First-principles data

LAK ΔSCF on r2SCAN geometries gives a metal with a share of the trapped electrons at an O vacancy holding one H (charge -1; with two electrons trapped on metals) in low-density non-crystalline InGaZnO4 (mass density 5.53 g/cm³) (remark: not checked against measurements; a learned potential made the glass; some sites may ionize in a larger cell; some sites include a lasting rearrangement of the glass; most sites are probably less stable than at charge +1) a Ga 2p ΔBE spread (1σ over the 5 selected sites that are Ga) of 0.32 eV.
LAK on r2SCAN geometries gives an O atom (bonded to 2 Ga; 3.97 Å from the defect) at an O vacancy (charge 0; the missing O was bonded to 3 Ga; nearest metals Ga at 1.5 Å, Ga at 1.6 Å, Ga at 2.8 Å, Ga at 3.1 Å and Ga at 3.7 Å) in a-GaZnO (Ga:Zn = 5:1) (remark: such values missed their lab check; a learned potential made the glass) a ¹⁷O QCC (C_Q) of 5.34 MHz.
r2SCAN meta-GGA predicts that Ni at the Ru/TiN coincidence phase boundary, (0001) plane of Ru against the N-terminated (111) plane of TiN (one solute atom per 1.01 nm², matched at 16:13 surface cells, rotated by 13.9°, TiN strained by 0.3% and 0.3%) (remark: this method missed its lab check; an idealized interface, with no sites tried inside the TiN) has a solute-induced change in the work of separation per solute atom in the Rice-Wang model, solute on the TiN side after fracture (negative = embrittling) of 0.00 eV and a change in Griffith work of interfacial separation due to the solute, per unit area, solute on the TiN free surface after cleavage of 0.00 J m-2.
optB86b-vdW on r2SCAN geometries gives La(Al) in Ru2Al3 (space group I4/mmm) (the lowest of the inequivalent sites, rich limits set by the pure elements or spontaneous vacancies, ignoring other compounds) (remark: not checked against measurements) a La impurity formation energy in the Ru-rich limit, referenced to bulk La of 1.86 eV and a La impurity formation energy in the Al-rich limit, referenced to bulk La of 2.97 eV.
DD-r2SCAN predicts that Ga(Al)–V(O) in alpha-Al2O3 (net spin 0 μB at charge +2 and 1 μB at charge +1, in a metastable form at charge +2) (remark: one charge is never the lowest (negative U); such barriers missed their lab check, and real ones can be far lower) has a height of the crossing point above the initial-state minimum in the configuration coordinate diagram, hole capture at q = +1 of 1.12 eV and a Marcus hole-capture barrier, q = +1 of 1.00 eV.
RPBE//rev-vdW-DF2 gives the reaction HCHO* → HCO* + H* on Mo(110) precovered with 8.9 Cl per nm² (1.12 nm² cell) (remark: the layer rearranges into a higher form than its reference, and a lower one may exist; any barrier to entering the layer is left out) an apparent activation energy relative to the gas-phase reactant of 1.28 eV.
collision-limit rate theory on PW6B95-D3(BJ)//ωB97X-D3(BJ) gives the protolytic elimination of HF from TiH3F + H2 to form TiH4 in the gas phase (remark: the same calculation in ωB97M-V missed its lab check on rates; no saddle was found, and the real rate may be far lower) a common logarithm of an upper bound on the second-order rate coefficient in cm³ molecule⁻¹ s⁻¹ at 100 °C in the infinite-pressure limit of -41.7, a common logarithm of an upper bound on the second-order rate coefficient in cm³ molecule⁻¹ s⁻¹ at 200 °C in the infinite-pressure limit of -34.7, a common logarithm of an upper bound on the second-order rate coefficient in cm³ molecule⁻¹ s⁻¹ at 300 °C in the infinite-pressure limit of -30.2 and a common logarithm of an upper bound on the second-order rate coefficient in cm³ molecule⁻¹ s⁻¹ at 400 °C in the infinite-pressure limit of -27.0.
DD-PBE0 on HSE06 geometries gives S(O) in monoclinic ZrO2 (charge +3, spin 1/2, on the O site with 3 Zr at a mean 2.09 Å, about C1 symmetry, nucleus: Zr with 7 O at 2.02 to 2.38 Å, 3.46 Å from the atom with the most spin) (remark: this charge is never the stable one; the isotropic part is numerically unsure by about 3 MHz; the isotropic part lacks core polarization) an a_iso(⁹¹Zr) of -5.71 MHz.
r2SCAN+rVV10 predicts that the band of the O-H stretch of OH bonded to Si (one mode per cell) at the reacting site after the step Sn-O-H* + HfCl4 → Sn-O-HfCl3* + HCl (earlier: SnCl4 binds at O-H and loses Cl as HCl, then H2O replaces the grafted group's Cl with OH, releasing HCl (three times)) on (101)-oriented alpha-cristobalite SiO2 with 4.9 Q3 Si-OH surface sites per nm² (1.6 nm² cell) (remark: not checked against measurements; the product may have lower forms) has an infrared intensity I⊥ (per cell, field perpendicular to the surface plane) of 4.3 km/mol.
DD-PBE0 on HSE06 geometries predicts that B on Al's site next to B on Al's site in wurtzite AlN (space group P63mc) (charge +1, spin 1/2, about C1 symmetry, nucleus: B with 4 N at 1.60 to 1.66 Å, part of the defect, 1.6 Å from the atom with the most spin) has a ¹¹B isotropic HFCC of -22.7 MHz, a b(¹¹B) (A∥ = a + 2b) of 2.61 MHz, a CQ(¹¹B) of -0.25 MHz and an atomic spin population (Voronoi partitioning) of -0.012 electrons.
r2SCAN molecular dynamics gives the recoil ejection of H from the surface of diamond(100)-(2×1), with one H on each dimer atom (kick along the outward normal to the H atom, which has 1 H-C bond to the surface and is outermost, 1.01 nm² cell at 0 K) (remark: this method missed its lab check on differences between elements' cohesive energies; from the kinematics of one elastic head-on hit from behind, so not a sputtering threshold) a minimum incident He ion energy to reach the recoil threshold of 7.44 eV, a minimum incident Ne ion energy to reach the recoil threshold of 26.4 eV, a minimum incident Ar ion energy to reach the recoil threshold of 49.8 eV, a minimum incident Kr ion energy to reach the recoil threshold of 102 eV, a minimum incident Xe ion energy to reach the recoil threshold of 158 eV and a critical electron-beam energy for recoil ejection of 2.19 keV.
transition-state theory with Eckart tunneling on PBE0-D3(BJ)//ωB97X-D3(BJ) predicts that the gas-phase abstraction Ti(N(CH3)2)2Cl2 + OH → Ti(CH3NCH2)(N(CH3)2)Cl2 + H2O (remark: not checked against measurements; in ωB97M-V at 300 °C it's limited by collisions, so only an upper bound; overstated, as the saddle lies below the reactants) has a log₁₀[k∞(100 °C)/(cm³ molec⁻¹ s⁻¹)] of -9.3, a log₁₀[k∞(200 °C)/(cm³ molec⁻¹ s⁻¹)] of -9.2, a log₁₀[k∞(300 °C)/(cm³ molec⁻¹ s⁻¹)] of -9.2 and a log₁₀[k∞(400 °C)/(cm³ molec⁻¹ s⁻¹)] of -9.1.
r2SCAN+rVV10//rev-vdW-DF2 predicts that the reaction SiH3CH3* → CH3* + SiH3* on Si-terminated CoSi2(111) precovered with 3.4 acac per nm² (1.49 nm² cell, acac: acetylacetonate) (remark: the same calculation in rev-vdW-DF2 missed its lab check on clean surfaces' barriers; the surface itself rearranges; the layer has a lower arrangement that the search missed; the layer rearranges into a higher form than its reference, and a lower one may exist; the barrier may be too low, as DFT didn't follow the whole path) has an Ea from the adsorbed reactant of 1.70 eV.
r2SCAN+rVV10 gives the etch step (*N)2(*NH)Si(OH) + H2O(g) → (*N)(*NH)Si(OH)2 + *NH (H2O breaking the Si-N back bond (to *N)) on amorphous Si3N4 with 4.3 NH2 and 4.3 NH per nm² (at the Si that starts bonded to O at 1.64, N at 1.71, N at 1.79 and N at 1.86 Å, whose 1.86 Å bond breaks, 1.16 nm² cell) (remark: its edge-sharing tetrahedra may be unusually reactive; one patch of a glass that a learned potential made; one site of one small amorphous model; the surface is metastable, as it has a lower form) a change in surface-normal dipole per cell with products adsorbed vs. the pre-reaction surface (outward positive) of -0.01 e Å.
HISS predicts that an O vacancy near the interface of monoclinic HfO2(001) on amorphous SiO2 (0.6 Å into the amorphous SiO2 from interface 1, total charge +2, reaction: H in the O vacancy + H on a nearby anion → the vacancy + H2) (remark: one path at one site in one model; not checked against measurements) has a forward energy barrier of 0.56 eV, a reverse reaction barrier of 1.34 eV and an EFS − EIS of -0.78 eV.
rev-vdW-DF2 predicts that Ti(CH3NCH2)(N(CH3)2)Cl2 adsorbed on Si-terminated C49-TiSi2(021) (axes a < c < b) has a closest Cl(ads)–Ti(surf) contact of 2.61 Å, a d(Ti–C) in the adsorbate of 2.59 Å, a longest Ti–N bond in the adsorbed species of 2.10 Å, a longest C–N bond in the adsorbed species of 1.48 Å and a longest Ti–Cl bond in the adsorbed species of 2.40 Å.
LAK ΔSCF on r2SCAN geometries predicts that an In atom (with a share of the trapped electrons; neighbours O at 2.05, 2.18 and 2.24 Å; nearest metal In at 2.69 Å; 2.12 Å from the defect) at an O vacancy holding one H (charge -1; as H on metal; the missing O was bonded to 4 In; nearest metals In at 1.8 Å, In at 2.1 Å, In at 2.5 Å, In at 2.5 Å and Ga at 3.4 Å) in amorphous indium gallium zinc oxide with an atomic ratio of In:Ga:Zn = 4:1:1 (remark: not checked against measurements; a learned potential made the glass; it may ionize in a larger cell; metals trap two of the electrons, and in HSE06 such forms are almost never as stable as charge +1; without the cell's charged background, about 0.2 eV higher per unit of positive charge) has an In 3d binding energy relative to the average for indium in the defect-free film of -0.23 eV.
optB88-vdW on rev-vdW-DF2 geometries predicts that an ordered monolayer of the phosphonic acid C8H19O3P (R-PO(OH)2 → RPO3H* + H*, R = octyl, H* on a surface anion) on adsorbate-free RuO2(110) (2.55 molecules per nm², 1 per cell) (remark: this kind of calculation missed its lab check; r2SCAN+rVV10's magnetism here may be an artefact; such changes were mostly too negative; noisy by about 0.05 eV; without spin, though the layer may be magnetic) has a work function change upon coating of -0.70 eV.
r2SCAN+rVV10//rev-vdW-DF2 gives the reaction HfCp2Cl2* + SiI3* → HfCp2Cl* + SiClI3* on Si-terminated HfSi(210) (axes b < c < a) (remark: this method puts whole depositions too far uphill; an adsorbate has partly split; a pose with a barely broken bond is lower) a reaction energy E_rxn, non-interacting separate adsorbates of 0.88 eV.
r2SCAN meta-GGA gives an O atom (bonded to 2 In and 1 Ga; 3.68 Å from the defect) at an O vacancy holding two H (charge +2; as one H on metal and a hydroxyl; the missing O was bonded to 2 In and 1 Ga; nearest metals Ga at 1.9 Å, In at 2.2 Å, In at 2.2 Å, In at 3.4 Å and In at 3.7 Å) in a-InGaO (In:Ga = 2:1) (remark: such values missed their lab check; a learned potential made the glass) a ¹⁷O QCC (C_Q) of 5.81 MHz and a quadrupole asymmetry parameter η of 0.50.
RPBE gives Zr diffusion along the Σ3(111)[1-10] symmetric tilt GB in fcc Cu (remark: the same calculation in r2SCAN missed its lab check) an activation energy Q for diffusion parallel to [1-10], incl. any defect formation of 1.33 eV, an activation energy Q for diffusion parallel to [11-2], incl. any defect formation of 1.33 eV, an activation energy in the easiest direction minus the bulk value of -0.05 eV and an effective boundary activation energy with segregation, Qgb + E_seg, minus the bulk activation energy (lowest-Q direction) of -0.02 eV.
DD-PBE0 on HSE06 geometries gives Ge(La)–O(i) in A-type La2O3 (charge 0, spin 1/2, about C1 symmetry) (remark: this charge is never the stable one) an integrated spin density summed over all Ge sites of 0.00 electrons, an integrated spin density summed over all La sites of 0.00 electrons and an integrated spin density summed over all O sites of 1.00 electrons.
r2SCAN molecular dynamics gives the recoil ejection of As from the surface of adsorbate-free GaAs(110) (kick 50° from the outward normal at a random open azimuth to the As atom, which has 3 As-Ga bonds to the surface and is outermost, 1.35 nm² cell at 0 K, one trajectory after a recoil of 10.06 eV) a ΔE_pot at 139.68 fs of 5.55 eV and a ΔE_pot at 175.7 fs of 5.94 eV.
HSE06 on r2SCAN geometries gives 3C-SiC (F-43m) at a substitutional Mg doping level of 7.6×10²⁰/cm³ (1.56% of C sites) (periodic array of neutral dopants, at the undoped r2SCAN lattice, site symmetry 3m, no spin-orbit coupling) (remark: not checked against measurements; another form is close in energy, and other methods may prefer it) a calculated average energy of the next-to-lowest dopant band within the band gap, referenced to the valence-band maximum of 1.60 eV, a calculated minimum energy of the second-lowest defect band within the gap, measured from the valence-band edge of 1.48 eV, a calculated highest energy of the second in-gap impurity band from the bottom above the top of the valence band of 1.69 eV, a fraction of states filled in the second-lowest impurity band in the band gap of 100 %, a Mg-projected weight of the second-lowest impurity band within the bandgap of 4 % and a percentage of the second-lowest in-gap impurity band on the neighbors of Mg of 39 %.
PBEsol on r2SCAN+rVV10 geometries predicts that F substituting for O at the 180° domain wall on (100) in tetragonal BaTiO3 (with a and b clamped to SrTiO3, charge +1, defect at (0.5, 0.5, 0) of the non-polar parent's cell, one defect per 65 Å² of wall, wall moving held flat) (remark: not checked against measurements; the defect partly reverses its neighbours; uncorrected for its images' field, which can attract the wall) has an Ea for the wall step through the defect, easier direction of 0.165 eV, an energy barrier for the DW to step through the point defect, hard direction of motion of 0.165 eV, an Ea for domain-wall motion past the defect (overall, easy direction) of 0.367 eV and a maximum cumulative energy rise as the domain wall passes the defect, harder direction of 0.368 eV.
r2SCAN meta-GGA predicts that an O atom (bonded to 4 In; 3.57 Å from the defect) at two interstitial H from a split H2 (charge 0; as one H on metal and a hydroxyl; the metals nearest to either H are In at 1.8 Å, Zn at 2.3 Å, Zn at 2.4 Å, In at 2.8 Å and In at 2.8 Å) in amorphous In-Zn oxide (In:Zn = 5:1) (remark: such values missed their lab check; a learned potential made the glass) has a ¹⁷O QCC (C_Q) of 3.39 MHz and a quadrupole asymmetry parameter η of 0.46.
DFT (PBEsol) predicts that atomic site-swapping disorder in AuAl2 (space group Fm-3m) (long-range order parameter 0.00, where 1 is ordered and 0 random) (remark: the lattice partly rebuilt itself on relaxing; a cell changed shape, which a film might not allow; not fully relaxed) has a root-mean-square displacement of atoms from their ideal lattice positions of 0.89 Å and an ε_max, largest principal strain against the volume-matched perfect crystal, in any cell, ±2 pp of 4.6 %.
LAK on r2SCAN geometries predicts that an O atom (bonded to 1 In, 1 Ga and 2 Zn; 2.94 Å from the defect) at interstitial H (charge +1; as a hydroxyl; nearest metals Zn at 2.4 Å, Zn at 2.4 Å, In at 2.6 Å, Ga at 2.7 Å and In at 2.9 Å) in amorphous indium gallium zinc oxide with an atomic ratio of In:Ga:Zn = 5:1:6 (remark: such values missed their lab check; a learned potential made the glass; the sign means little, as η is near 1) has a ¹⁷O QCC (C_Q) of 1.65 MHz.
binary-encounter-Bethe (BEB) theory on G0W0 levels//ωB97X-D3(BJ) gives gaseous Fe(CO)2 (name: dicarbonyliron) (remark: not checked against measurements) a total electron-impact ionization cross section Q_ion(8 eV) of 0.220 Å², a total electron-impact ionization cross section Q_ion(10 eV) of 0.710 Å², a total electron-impact ionization cross section Q_ion(12 eV) of 1.26 Å², a total electron-impact ionization cross section Q_ion(15 eV) of 2.00 Å², a total electron-impact ionization cross section Q_ion(20 eV) of 3.76 Å² and a total electron-impact ionization cross section Q_ion(30 eV) of 6.74 Å².
DFT-LDA predicts that SnSSe(S-Sn-Se)/SnSe2 in AbC BcA stacking, SnSSe on top and its atoms listed from the bottom (sites lettered from the bottom, anions in capitals, strained to a common lattice) (remark: not checked against measurements) has a stacking energy relative to AbC AbC of 44.88 meV per unit cell, a van der Waals gap (distance between facing atomic planes) of 2.928 Å, a Δφ (electrostatic potential in vacuum, above minus below) of 238.1 mV, an in-plane rigid-layer mode frequency of 13.6 1/cm and a layer-breathing phonon frequency with the layers treated as rigid of 27.9 1/cm.
r2SCAN meta-GGA gives Co substituting for Al at the Σ5 (310)[001] symmetric tilt grain boundary in L12 Al3Sc (substituting on the most compressed Al site, one solute atom per 1.06 nm²) (remark: not checked against measurements) a segregation energy E_seg (zero: solute substituting in bulk Al3Sc, negative: bound) of -0.58 eV.
ωB97M-V/SMD//B3LYP-D4 predicts that the first intermediate of Si-O bond rupture in Si(OSiH3)2(OH)-OH (cluster representation of SiO2) by HF2⁻ and NH4⁺ in water (3 further explicit waters, etchant at 1 mol/L, its parts already together, associative path; at this point: adduct) has a WBI(Si–O_leaving) of 0.70, an IAO partial charge of the central Si of 1.89 e, a charge of the departing O atom in the intrinsic atomic orbital basis of -0.90 e and a WBI of the newly formed Si–F bond of 0.43.